According to PBEsol, ScInGa2O6 in #146 (R3 order with 75% unlike pairs) has an energy relative to the R3 order with 25% unlike pairs of 15.37 meV/atom.